DFT results

rev-vdW-DF2 run on CH3CC(ads) → CH2CC(ads) + H(ads) on Al/Cu-terminated θ-CuAl2(101) (remark: this method missed its lab check) finished: activation barrier from the adsorbed reactant = 1.17 eV
rev-vdW-DF2 run on *Ni(C2H4)Cl → *NiCl + *C2H4 on the Al-terminated (100) facet of NiAl (remark: this method missed its lab check) finished: activation barrier from the adsorbed reactant = 0.58 eV
RPBE//rev-vdW-DF2 run on reaction Ir(MeCp)(cod)* → Ir(cyclo[CCH2CH2CHCHCH2CH2CH])(MeCp)* + H* on Ir(211) precovered with 1.1 (MeCp) per nm², 1.82 nm² cell, cod: 1,5-cyclooctadiene (remark: an adsorbate's ring lies on the surface, and has nearly left its metal) finished: activation barrier from the adsorbed reactant = 0.52 eV
optB88-vdW//rev-vdW-DF2 run on the reaction C2H4* → 2 CH2* on Rh(100) (remark: the same calculation in rev-vdW-DF2 missed its lab check) finished: activation barrier from the adsorbed reactant = 1.23 eV, energy of the transition state relative to the gas-phase reactant = -0.16 eV
optB88-vdW//rev-vdW-DF2 run on elementary step HCOOH* → HCO* + OH* on Mo(110) at an O precoverage of 6.2 nm⁻², slab cell with a surface area of 1.12 nm² (remark: the same calculation in rev-vdW-DF2 missed its lab check on clean surfaces' barriers; the layer rearranges into a higher form than its reference, and a lower one may exist) finished: activation barrier from the adsorbed reactant = 0.31 eV, reverse activation barrier from the separately adsorbed products = 1.62 eV, energy of the transition state less that on the clean surface, both relative to the gas = 0.54 eV
r2SCAN+rVV10//rev-vdW-DF2 run on H elimination from adsorbed SiH3CH3 to adsorbed SiH2CH3 on Si-terminated PtSi(011) (lattice axes b < a < c) carrying 7.6 F/nm², slab cell with a surface area of 1.58 nm² (remark: the same calculation in rev-vdW-DF2 missed its lab check on clean surfaces' barriers; the surface itself rearranges; the layer rearranges into a lower form than its reference; it may split as it lands; the layer has a lower arrangement that the search missed; the saddle has no imaginary mode on a rigid slab; counts from the reactant's rearranged layer; the top may be too high, as its layer is in a higher form than the reactant's; may include a further rebuilding of the surface) finished: activation barrier from the adsorbed reactant = 0.69 eV
optB88-vdW//rev-vdW-DF2 run on the reaction Al(CH3)2Cl* → Al(CH3)Cl* + CH3* on Al-terminated RuAl(100) precovered with 2.5 acac per nm², 1.61 nm² cell, acac: acetylacetonate (remark: the same calculation in rev-vdW-DF2 missed its lab check on clean surfaces' barriers; the saddle has no imaginary mode on a rigid slab) finished: activation barrier from the adsorbed reactant = 1.11 eV
RPBE//rev-vdW-DF2 run on reaction Ru(cyclo[CH2CHCHCHCHCH])(PhEt)* → Ru(PhEt)* + cyclo[CH2CHCHCHCHCH]* on Ru(0001), PhEt: ethylbenzene (remark: an adsorbate's ring lies on the surface, and has nearly left its metal; only an estimate, as no saddle converged) finished: activation barrier from the adsorbed reactant = 0.18 eV